Computed values

formula & space group & functional & remark & result \\
\hline
La$_{2}$RhSn$_{4}$ & Amm2 & r2SCAN meta-GGA & - & cell volume per atom 27 A^3/atom \\
Na4Cu10S9 & P3m1 & r2SCAN meta-GGA & the magnetic order is undecided & magnetization M 0.0 μB/atom \\
ZrPSe & P4/nmm & r2SCAN meta-GGA & - & magnetization M 0.0 μB/atom \\
Mn$_{2}$(CN$_{2}$)N & R$\bar{3}$m & r2SCAN meta-GGA & - & bulk modulus 143 GPa \\